First-principles data

Formula, Symmetry, System, Theory, Enthalpy relative to the R-3m phase [meV atom⁻¹]
1T-titanium(IV) selenide, #164, "P = 4 GPa, initial space group P-3c1", RPA@r²SCAN, -91.13